Computed values

Task: estimate the DFT-r2SCAN result for a C dopant on an Al site (CAl) in ordered In0.25Al0.75As (No. 215) (atomically ordered alloy).
Answer: dNN(C–As) at q = -2 1.97 Å and magnitude of the C displacement from its lattice site for defect charge -2 1.63 Å